We ran r2SCAN meta-GGA on orthorhombic Sn3Y4Zn in Pmm2, no. 25 and found that its field gradient Vzz (Zn) is 2.00 ×10²¹ V/m², its field gradient's asymmetry (Zn) is 0.24, its quadrupole coupling size (Zn) is 5.91 MHz and its highest NQR line (Zn) is 1.75 MHz.
When Y2ScZrN4 in P2/m is calculated with r2SCAN meta-GGA, the field gradient Vzz (Sc) is 0.51 ×10²¹ V/m², the field gradient's asymmetry (Sc) is 0.29, the quadrupole coupling size (Sc) is 2.74 MHz, the highest NQR line (Sc) is 0.582 MHz, the field gradient Vzz (Zr) is 1.57 ×10²¹ V/m² and the field gradient's asymmetry (Zr) is 0.99.
We ran r²SCAN+U+rVV10 on hexagonal CsNiBr3 (cesium nickel tribromide) in P6_3/mmc, no. 194 and found that its field gradient Vzz (Cs) is 3.88 ×10²¹ V/m², its field gradient's asymmetry (Cs) is 0.00, its quadrupole coupling size (Cs) is 0.322 MHz, its highest NQR line (Cs) is 0.069 MHz, its field gradient Vzz (Ni) is 0.25 ×10²¹ V/m² and its field gradient's asymmetry (Ni) is 0.03.
We ran r²SCAN+U on orthorhombic HMnNiO3 in Cmc2_1, no. 36 and found that its field gradient Vzz (Ni) is -3.09 ×10²¹ V/m², its field gradient's asymmetry (Ni) is 0.06, its quadrupole coupling size (Ni) is 12.1 MHz, its highest NQR line (Ni) is 6.05 MHz, its field gradient Vzz (Mn) is -2.60 ×10²¹ V/m² and its field gradient's asymmetry (Mn) is 0.30.
When orthorhombic Bi3In3Sr2 in Pmmm, no. 47 is calculated with r²SCAN+rVV10, the field gradient Vzz (Sr) is 0.96 ×10²¹ V/m², the field gradient's asymmetry (Sr) is 0.61, the quadrupole coupling size (Sr) is 7.09 MHz and the highest NQR line (Sr) is 1.15 MHz.
We ran r²SCAN+rVV10 on PbGe5Br12 in C2/m and found that its field gradient Vzz (Pb) is 4.63 ×10²¹ V/m² and its field gradient's asymmetry (Pb) is 0.00.
We ran r²SCAN+U on orthorhombic NbO4V in Cmm2, no. 35 and found that its field gradient Vzz (Nb) is -11.0 ×10²¹ V/m², its field gradient's asymmetry (Nb) is 0.38, its quadrupole coupling size (Nb) is 84.8 MHz, its highest NQR line (Nb) is 14.0 MHz, its field gradient Vzz (V) is 8.30 ×10²¹ V/m² and its field gradient's asymmetry (V) is 0.36.
When monoclinic FN3Pa2 in C2/m, no. 12 is calculated with r2SCAN meta-GGA, the field gradient Vzz (F) is -0.89 ×10²¹ V/m² and the field gradient's asymmetry (F) is 0.15.